GaPtScGe (Cmc2₁, no. 36) was studied in DFT (r2SCAN), where its EFG Vzz (Sc) equals 1.90 ×10²¹ V/m², its (Vxx − Vyy)/Vzz at the Sc site equals 0.94, its magnitude of the Sc quadrupole coupling constant equals 10.1 MHz, its highest-frequency Sc NQR line equals 1.96 MHz, its EFG Vzz (Ga) equals 3.92 ×10²¹ V/m² and its (Vxx − Vyy)/Vzz at the Ga site equals 0.64. CsPbAlSe3 (Cmcm) was studied in r2SCAN+rVV10, where its V/N equals 33 Å3/atom.